{"formula": "tetragonal HfNb2Au", "sg": "P4/mmm", "xc": "WC+SOC", "D(E) averaged from about 0.2 eV below to about 0.2 eV above EF [states/eV per atom]": 0.854}